DFT results

| crystal | symmetry | system | theory | remark | result |
|---|---|---|---|---|---|
| CoPSe | No. 14 | - | r2SCAN meta-GGA | - | atomic volume 14.9 Å^3/atom |
| Ti5Ni3 | No. 229 | - | r2SCAN meta-GGA | - | E_f -0.19 eV atom⁻¹ |
| Mg3Cd2Zn3O8 | No. 8 | - | DFT (PBEsol) | - | atomic volume 12.9 Å^3/atom |
| Cd3MgZn2Se5Te | No. 8 | shear strain of +0.75% between the [100] and [010] directions | HSE06 hybrid DFT | - | average distance from each atom to its closest neighbor 2.550 Å; shortest Cd–X distance (X in the first shell) 2.638 Å; distance from Cd to its farthest first-shell neighbor 2.819 Å |
| CaPt2Au4 | No. 139 | -1.2% [110] uniaxial strain | DFT (PBEsol) | - | density of electronic states g(E) within roughly 0.2 eV on either side of the Fermi level 0.399 states/eV per atom; energy relative to the unstrained structure 1.432 meV atom⁻¹; σ_uniaxial (tensile > 0) -2.233 GPa |
| C4F6 | R-3m | - | r²SCAN+D3(BJ) | - | E_f -1.18 eV atom⁻¹ |
| Cu2MnF6 | No. 12 | - | MGGAC | - | magnetization M 0.60 Bohr magnetons per atom |
| Sn6H16O4P2 | No. 2 | - | HSE06+D3(BJ) | - | calculated energy band gap 3.01 eV |
| Ru2Ni3PtAl6 | P4/mmm | - | PET-OMat-S (machine-learned potential) | - | atomic volume 13.0 Å^3/atom |
| Cu5Ni4 | No. 139 | at the lattice parameters of Mo5Ni4 | DFT (PBEsol) | - | average distance from each atom to its closest neighbor 2.598 Å; mean bond length between the Cu site and its 12 nearest neighbours 2.655 Å |
| InSeF | No. 12 | - | DSH | - | calculated minimum direct band gap 2.800 eV |
| Cs2NaGaBr6 | Fm-3m | on the lattice of Cs2NaInBr6 | r2SCAN meta-GGA | - | Voigt–Reuss–Hill shear modulus 8.86 GPa; E_Hill 21.88 GPa; elastic tensor component C11 26.06 GPa; elastic tensor component C12 7.63 GPa; elastic tensor component C44 8.63 GPa |
| HfTiTa2Si8 | P2 | - | rev-vdW-DF2 | - | E_f -0.46 eV atom⁻¹ |
| SbGaCl6 | No. 148 | - | GLLB-SC | - | reciprocal of the direction-averaged inverse hole effective mass 1.619 m0 |
| FePd4Ni4 | No. 12 | - | EAM (force field) | - | atomic volume 13.0 Å^3/atom |
| Hf6NiBi2 | P-62m | - | DFT-LDA | - | atomic volume 20.3 Å^3/atom |
| RuBi4Cl2 | No. 87 | - | DFT-LDA | - | calculated energy band gap 0.62 eV |
| La4RhCu3 | No. 25 | - | HSEsol | - | atomic volume 24.3 Å^3/atom |
| Ag3NbSeTe3 | No. 46 | Cm ordering, 42% unlike pairs | HSE06 hybrid DFT | - | ρ_calc 5.493 g/cc; average distance from each atom to its closest neighbor 2.623 Å; cell parameter a 8.956 Å; lattice parameter b 9.228 Å; unit cell dimension c 12.85 Å |
| ordered BiSe1.75S0.25 | No. 8 | -2.4% [010] uniaxial strain, lateral dimensions fixed | rev-vdW-DF2 | - | calculated minimum direct band gap 0.632 eV |
| InAl3Sb2As2 | No. 160 | - | HSE06 hybrid DFT | doubtful: it includes the strain energy of another functional's geometry | E_f -0.35 eV atom⁻¹ |
| RuSi2 | No. 123 | - | DFT (PBEsol) | - | atomic volume 14.2 Å^3/atom |
| GeSiO4 | F-43m | - | r2SCAN meta-GGA | - | E_f -2.30 eV atom⁻¹ |
| PtSi | No. 194 | - | PET-OMat-S (machine-learned potential) | - | Voigt–Reuss–Hill shear modulus 56.99 GPa; E_Hill 153.8 GPa; elastic tensor component C11 210.1 GPa; elastic tensor component C12 148.7 GPa; elastic tensor component C13 96.86 GPa; elastic tensor component C33 477.1 GPa |
| Sc2PdNi3Al2 | No. 156 | - | PET-OMat-S (machine-learned potential) | - | bulk modulus B 118 GPa |
| ε-InSe | - | +3.6% [11-20] uniaxial strain | rev-vdW-DF2 | - | energy relative to the unstrained structure 5.433 meV atom⁻¹; σ_uniaxial (tensile > 0) 1.571 GPa |
| RuCuAl2 | P4/mmm | - | PET-OMat-S (machine-learned potential) | without LO-TO splitting | highest optical phonon frequency at Γ 412 1/cm |
| Sc4P3Bi | No. 221 | - | r2SCAN meta-GGA | - | Voigt–Reuss–Hill shear modulus 57.15 GPa; E_Hill 141.3 GPa; elastic tensor component C11 199.9 GPa; elastic tensor component C12 33.97 GPa; elastic tensor component C44 44.35 GPa; VRH Poisson's ratio 0.236 |
| Ni4Cu2InGa | No. 139 | - | r2SCAN meta-GGA | - | atomic volume 12.2 Å^3/atom |
| K2PbBr6 | No. 87 | - | DFT (PBEsol) | doubtful | reciprocal of the direction-averaged inverse hole effective mass 1.468 m0 |
| AuIn2 | No. 225 | under biaxial strain of +3% in the (110) plane, other dimensions fixed | HISS+SOC | - | density of electronic states g(E) within roughly 0.2 eV on either side of the Fermi level 0.306 states/eV per atom; average electron speed at the Fermi level 13.14 10⁵ m/s; average in-plane stress (σ_xx + σ_yy)/2 (tensile > 0) 3.693 GPa |
| Fe5Pt4Mn | No. 123 | - | r2SCAN meta-GGA | - | ρ_calc 13.42 g/cc; average distance from each atom to its closest neighbor 2.670 Å; cell parameter a 2.730 Å; unit cell dimension c 18.51 Å; mean bond length between the Mn site and its 12 nearest neighbours 2.675 Å |